DFT results

When tetragonal ordered Ca0.5Sr0.5HfO3 (No. 123) is calculated with DFT-PBEsol, the conduction-band effective mass is 0.48 m₀.
When trigonal ordered Mg2Ge0.5Si0.5O4 (No. 156) (ε = +1.6% along [0001], all other strain components zero) is calculated with WC, the conduction-band effective mass is 0.40 m₀.
When monoclinic ordered Ta1.5Nb0.5O5 (No. 8) is calculated with DFT-PBEsol (remark: doubtful), the conduction-band effective mass is 0.42 m₀.
When rhombohedral ordered LiTa0.5Nb0.5O3 (No. 148) (+2% biaxial (0001) strain at constant perpendicular cell length) is calculated with DFT-PBE, the conduction-band effective mass is 0.58 m₀.
We ran DFT-PBEsol on monoclinic InSc4YN6 (No. 8) (-1.5% [010] uniaxial strain) and found that its conduction-band effective mass is 0.26 m₀.
We ran PBE+D3 on rhombohedral ordered Sn0.2Si0.8C (No. 160) ((0001) in-plane biaxial strain of +1%) and found that its conduction-band effective mass is 0.37 m₀.
We ran DFT (LDA) on an atomically thin sheet of BiSb3S6 and found that its conduction-band effective mass is 0.46 m₀.
Experimentally, unstrained TiO2 (anatase, I41/amd) has an electron mass of 1 m_e (single crystal). We ran mBJ on titania-II ((010) in-plane biaxial strain of +1.5%) (remark: doubtful) and found that its conduction-band effective mass is 2.54 m₀.
When monoclinic SnSrS2 (No. 14) is calculated with DFT-r2SCAN, the conduction-band effective mass is 0.37 m₀.
We ran DFT-PBEsol on chalcopyrite AgInS2 (I-42d) (+3% biaxial strain in the (110) plane, other dimensions held) (remark: doubtful: the gap is so narrow that the bands may be inverted) and found that its conduction-band effective mass is 0.05 m₀.
When t-zirconium dioxide is calculated with DFT-PBE, the conduction-band effective mass is 0.82 m₀.
When monoclinic AlGa5As6 (No. 8) (ε = +1.6% along [001], all other strain components zero) is calculated with DFT-PBEsol, the conduction-band effective mass is 0.03 m₀.
When tetragonal PbCsBr2Cl (No. 123) ((100) in-plane biaxial strain of -1.6%) is calculated with DFT-r2SCAN, the conduction-band effective mass is 0.23 m₀.
We ran DFT-PBE on orthorhombic Ag3LiO2 (No. 72) (sheared by +3.38% between the [010] and [001] axes) and found that its conduction-band effective mass is 1.41 m₀.
When tetragonal yttrium tantalate (YTaO4) (No. 119) is calculated with DFT-PBE (remark: doubtful), the conduction-band effective mass is 0.49 m₀.
We ran PBE+D3 on rhombohedral Ge2SiN4 (No. 160) ((0001) in-plane biaxial strain of +0.75%) and found that its conduction-band effective mass is 0.37 m₀.
When hexagonal boron nitride ((0001) in-plane biaxial strain of -1.5%) is calculated with DFT-r2SCAN, the conduction-band effective mass is 0.54 m₀.
When LaTaO4 (P-4m2) is calculated with DFT-PBEsol, the conduction-band effective mass is 0.81 m₀.
We ran rev-vdW-DF2 on alpha-Bi2SeO5 ((100) in-plane biaxial strain of -3%) and found that its conduction-band effective mass is 0.79 m₀.
When rhombohedral BFO (No. 161) (+2.25% biaxial (0001) strain at constant perpendicular cell length) is calculated with DFT-r2SCAN, the conduction-band effective mass is 4.44 m₀.
When orthorhombic AlGa5P3As3 (No. 25) (ε = +2% along [001], all other strain components zero) is calculated with DFT-PBEsol (remark: doubtful), the conduction-band effective mass is 0.07 m₀.
We ran DFT-PBE on triclinic WAl5ScO12 (No. 1) and found that its conduction-band effective mass is 3.20 m₀.
When MgZn2Te3 (Imm2) is calculated with mBJ, the conduction-band effective mass is 0.20 m₀.
When CrPS4 (C2/m) (-2.25% biaxial strain in the (001) plane, other dimensions held) is calculated with DFT (LDA) (remark: doubtful: the gap is so narrow that the bands may be inverted), the conduction-band effective mass is 1.50 m₀.